First-principles data

Compound; System; Functional; Remark; Result
Ru(EtCp)2 adsorbed on bare α-Al2O3(0001); molecular adsorption, coverage 0.73 nm⁻²; rev-vdW-DF2//r2SCAN+rVV10; not checked against measurements; adsorption energy, negative when adsorption is favourable -1.49 eV
adsorbate-free Cu(111); "Mo atom (in Cl3MoO; bonded to O and 3 Cl, and to 3 Cu of the surface) of reacted MoOCl4 (split into Cl3MoO (on Cu) and Cl (on Cu)), coverage = 1.14/nm2"; PBEsol ΔSCF on r2SCAN+rVV10 geometries; "its lab check passed, but had no case like this; its calibration, in a metal, may not carry over; other products may be lower; less sure for a transition metal in a compound"; Mo 3d5/2 binding energy (referenced to the Fermi level, calibrated to one measured line) 228.93 eV
amorphous In-Ga-O with In:Ga = 1:5; "O atom (neighbours Ga at 1.86 Å (which has 5 O), Ga at 1.87 Å (4 O), Ga at 1.90 Å (5 O); 3.82 Å from the defect) at an O vacancy (charge 0; the missing O was bonded to 3 Ga; nearest metals Ga at 1.5 Å, Ga at 1.8 Å, Ga at 2.1 Å, Ga at 3.2 Å and Ga at 3.5 Å)"; LAK ΔSCF on r2SCAN geometries; "not checked against measurements; a learned potential made the glass"; O 1s binding energy relative to the average for oxygen in the defect-free film 0.57 eV
Si; Cᵢ-Bi_Si complex, charge +1, Cs symmetry, local vibrational mode: the 2nd highest of 3, mainly a stretch of Si-C; r2SCAN meta-GGA; -; "KE(defect C)/KE(mode) 0.75; mode KE fraction on one Si (1.74 Å from defect C) 0.23; angle between ⟨100⟩ and the displacement of the defect C atom 2 deg"